First-principles data

formula & space group & lab value & theory & result \\
\hline
La2Pd6Zn & P-3m1 & - & DFT-r2SCAN & theoretical density 9.57 g/cc; ΔE vs. competing phases 19 meV/atom; cohesive energy Ec 4.57 eV per atom; density of states at the Fermi level 0.26 per eV per atom \\
BaTeS3 & Pnma & - & r2SCAN+rVV10 & theoretical density 4.25 g/cc; ΔE vs. competing phases -32 meV/atom; cohesive energy Ec 3.86 eV per atom \\
BiSbTe2S & R3m & - & DFT-r2SCAN & theoretical density 6.37 g/cc; ΔE vs. competing phases 6 meV/atom; cohesive energy Ec 2.72 eV per atom \\
Yb2Cr2C3 & C2/m & - & DFT-r2SCAN & theoretical density 8.65 g/cc; ΔE vs. competing phases -4 meV/atom; cohesive energy Ec 5.09 eV per atom; density of states at the Fermi level 0.51 per eV per atom \\
sodium sulfide Na2S & Pnma & Na2S (cubic, Fm-3m): density = 1.856 g/cm³ (287 K) & rev-vdW-DF2 & theoretical density 2.03 g/cc; ΔE vs. competing phases 32 meV/atom \\
intermetallic CaPtIn2 & Cmcm & - & optB86b-vdW & theoretical density 8.56 g/cc; ΔE vs. competing phases -43 meV/atom; density of states at the Fermi level 0.43 per eV per atom \\
chalcopyrite BeSnAs2 & - & - & DFT-r2SCAN & theoretical density 5.17 g/cc; ΔE vs. competing phases -73 meV/atom; cohesive energy Ec 3.43 eV per atom \\
scandium niobium nitride Sc5NbN6 & C2/m & - & DFT-r2SCAN & theoretical density 5.00 g/cc; ΔE vs. competing phases 23 meV/atom; cohesive energy Ec 6.65 eV per atom; density of states at the Fermi level 0.22 per eV per atom \\
SnC & Fm-3m & - & r2SCAN+rVV10 & theoretical density 8.15 g/cc; ΔE vs. competing phases 1206 meV/atom; cohesive energy Ec 4.38 eV per atom; density of states at the Fermi level 0.44 per eV per atom \\
strontium manganese titanium oxide Sr4MnTi3O12 & Im-3m & - & r2SCAN+U & theoretical density 5.26 g/cc; ΔE vs. competing phases 3 meV/atom \\
rubidium bismuth oxide RbBiO2 & C2/c & - & DFT-r2SCAN & theoretical density 6.29 g/cc \\
rubidium silver telluride RbAg2Te2 & P2_1/m & - & r2SCAN+rVV10 & theoretical density 6.48 g/cc; ΔE vs. competing phases 27 meV/atom; cohesive energy Ec 2.92 eV per atom; density of states at the Fermi level 0.15 per eV per atom \\